Simulation summary

At the B2GP-PLYP-D3(BJ)//ωB97X-D3(BJ) level, the gas-phase dissociative electron attachment e⁻ + IrH2F2 → IrH2F + F⁻ (remark: not checked against measurements) shows a thermochemical threshold at 0 K of 0.76 eV. At the ωB97M-V//ωB97X-D3(BJ) level, the gas-phase dissociative ionization e⁻ + InMe3(PH3) → InMe2(PH3)⁺ + CH3 + 2 e⁻ (remark: not checked against measurements) shows a thermochemical threshold at 0 K of 8.05 eV. At the r2SCAN-D4//ωB97X-D3(BJ) level, the electron-induced dipolar dissociation of gaseous BHBr into H⁻ and BBr⁺ (remark: not checked against measurements) shows a thermochemical threshold at 0 K of 11.69 eV. At the r2SCAN-D4//ωB97X-D3(BJ) level, the gas-phase dissociative electron attachment e⁻ + SiF(OEt) → SiF⁻ + OEt (remark: not checked against measurements; a structure keeps a stray imaginary mode) shows a thermochemical threshold at 0 K of 3.69 eV. At the PBE0-D3(BJ)//ωB97X-D3(BJ) level, the gas-phase dissociative electron attachment e⁻ + Me2NNH2 → NMe2⁻ + NH2 (parent molecule: 1,1-dimethylhydrazine) (remark: not checked against measurements) shows a thermochemical threshold at 0 K of 2.08 eV. According to ωB97M-V//ωB97X-D3(BJ), the gas-phase dissociative electron attachment e⁻ + Mo(NtBu)Me → Mo(NtBu)⁻ + CH3 (remark: not checked against measurements) has a thermochemical threshold at 0 K of 2.06 eV. At the PBE0-D3(BJ)//ωB97X-D3(BJ) level, the TaO2⁺ + F + 2e⁻ channel in electron ionization of gaseous TaO2F (remark: not checked against measurements) shows a thermochemical threshold at 0 K of 14.54 eV. At the r2SCAN-D4//ωB97X-D3(BJ) level, the gas-phase reaction e + C2H5F → CH2FCH2⁺ + H + 2e with rearrangement of the fragment ion (parent molecule: fluoroethane) shows a thermochemical threshold at 0 K of 11.90 eV. At the PBE0-D3(BJ)//ωB97X-D3(BJ) level, the electron-induced dipolar dissociation of gaseous CFCl into F⁻ and CCl⁺ (remark: not checked against measurements) shows a thermochemical threshold at 0 K of 10.75 eV. At the ωB97M-V//ωB97X-D3(BJ) level, the gas-phase ion-pair formation e⁻ + MoMeF → MoMe⁺ + F⁻ + e⁻ (remark: not checked against measurements) shows a thermochemical threshold at 0 K of 9.05 eV. At the B2GP-PLYP-D3(BJ)//ωB97X-D3(BJ) level, the gas-phase dissociative ionization e⁻ + SiCl2(OEt) → SiCl(OEt) + Cl⁺ + 2 e⁻ (remark: not checked against measurements) shows a thermochemical threshold at 0 K of 15.57 eV. At the PBE0-D3(BJ)//ωB97X-D3(BJ) level, the Ni(NH2)⁺ + Br + 2e⁻ channel in electron ionization of gaseous NiBr(NH2) (remark: not checked against measurements) shows a thermochemical threshold at 0 K of 11.23 eV. According to B2GP-PLYP-D3(BJ)//ωB97X-D3(BJ), the gas-phase dissociative ionization e⁻ + ZrCp(OH)3 → ZrCp(OH)2 + OH⁺ + 2 e⁻ (remark: not checked against measurements) has a thermochemical threshold at 0 K of 17.99 eV. At the ωB97M-V//ωB97X-D3(BJ) level, the gas-phase ion-pair formation e⁻ + nBuSH → CH2CH2SH⁻ (as loosely held pieces) + C2H5⁺ + e⁻ (parent molecule: 1-butanethiol) (remark: not checked against measurements) shows a thermochemical threshold at 0 K of 9.63 eV. At the PBE0-D3(BJ)//ωB97X-D3(BJ) level, the gas-phase dissociative ionization e⁻ + TiCl3(OSiH3) → TiCl3⁺ + SiH3O + 2 e⁻ (remark: not checked against measurements) shows a thermochemical threshold at 0 K of 13.54 eV. At the ωB97M-V//ωB97X-D3(BJ) level, the gas-phase dissociative ionization e⁻ + phenol → Ph + OH⁺ + 2 e⁻ shows a thermochemical threshold at 0 K of 17.76 eV. At the r2SCAN-D4//ωB97X-D3(BJ) level, the gas-phase dissociative ionization e⁻ + SiMe2(OMe) → SiMe2⁺ + OCH3 + 2 e⁻ (remark: not checked against measurements) shows a thermochemical threshold at 0 K of 11.33 eV. At the r2SCAN-D4//ωB97X-D3(BJ) level, the gas-phase dissociative electron attachment e⁻ + 1-C6H12 → CH2CHCH2CH2⁻ + C2H5 (parent molecule: 1-hexene) (remark: not checked against measurements) shows a thermochemical threshold at 0 K of 3.34 eV. At the r2SCAN-D4//ωB97X-D3(BJ) level, the gas-phase dissociative ionization e⁻ + ZrCl(NH2)2 → Zr(NH2)2⁺ + Cl + 2 e⁻ (remark: not checked against measurements) shows a thermochemical threshold at 0 K of 11.47 eV. According to B2GP-PLYP-D3(BJ)//ωB97X-D3(BJ), the electron-induced dipolar dissociation of gaseous GeHFCl into F⁻ and GeHCl⁺ (remark: not checked against measurements) has a thermochemical threshold at 0 K of 9.79 eV. At the PBE0-D3(BJ)//ωB97X-D3(BJ) level, the gas-phase dissociative ionization e⁻ + Ga(vinyl)2 → Ga(vinyl)⁺ + C2H3 + 2 e⁻ (remark: not checked against measurements) shows a thermochemical threshold at 0 K of 9.55 eV. At the B2GP-PLYP-D3(BJ)//ωB97X-D3(BJ) level, the gas-phase dissociative ionization e⁻ + MoO2(OEt) → MoO2 + OEt⁺ (rearranged) + 2 e⁻ (remark: not checked against measurements) shows a thermochemical threshold at 0 K of 10.87 eV. According to ωB97M-V//ωB97X-D3(BJ), dissociative electron attachment to gas-phase HfOCl2 yielding O⁻ and HfCl2 (remark: not checked against measurements) has a thermochemical threshold at 0 K of 5.61 eV. At the PBE0-D3(BJ)//ωB97X-D3(BJ) level, the electron-induced dipolar dissociation of gaseous WO2Cl into Cl⁻ and WO2⁺ (remark: not checked against measurements) shows a thermochemical threshold at 0 K of 10.09 eV.